* Si(100)-(2×1)-H with singly H-terminated dimer atoms, reaction Si-H* + Hf(NEt2)4 → Si-Hf(NEt2)3* + HNEt2 (ligand exchange on a hydrogen-ended surface), 1.18 nm² cell: HSE06-D3(BJ)//r²SCAN+rVV10 (remark: not checked against measurements) E_ads before reaction (negative = bound) -1.12 eV, reaction energy ΔE, separated reactants → separated products -0.50 eV, overall reaction energy at the best site found, separated reactants to separated products -0.62 eV, ΔE_rxn from the separated reactants to the adsorbed products, prior to desorption -0.80 eV, desorption energy of the gaseous product 0.30 eV
* α-cristobalite SiO2(101) with 4.9 Q3 silanols (single Si-OH) per nm², reaction O-Sn(NMe2)3* + OH → O-Sn(NMe2)2(OH)* + NMe2 (ligand's substitution by a radical; following O-H* + Sn(NMe2)4 → O-Sn(NMe2)3* + HNMe2; the grafted Sn is bonded to one O of the surface), 1.63 nm² cell: HSE06-D3(BJ)//r²SCAN+rVV10 (remark: not checked against measurements; an electron probably moves on adsorption; the surface has already gained unpaired spins) E_ads before reaction (negative = bound) -1.93 eV
* clean strained Ge(001)-(2×1), ε∥ = −1.5%, reaction SiHCl3(g) → SiHCl2* + Cl* (dissociative adsorption; the two halves go to the two atoms of one dimer) at whichever two nearby dimer atoms give the lowest path (bare Ge and bare Ge), 2.48 nm² cell: RPBE//r²SCAN+rVV10 (remark: not checked against measurements) E_ads before reaction (negative = bound) 0.17 eV, reaction energy from separated reactants to product -0.62 eV
* β-Si3N4 (0001) slab with 6.0 surface NH2 and 6.0 surface NH per square nanometer, etch step (*N)2(*NH)Si(NH2) + H2O(g) → (*N)2(*NH)Si(OH) + NH3(g) (H2O replacing NH2), 1.50 nm² cell: rev-vdW-DF2//r²SCAN+rVV10 (remark: not checked against measurements) E_ads before reaction (negative = bound) -0.40 eV, overall reaction energy, separated reactants to separated products -0.70 eV, ΔE_rxn (separated reactants → adsorbed products, before desorption) -0.90 eV, product desorption energy 0.20 eV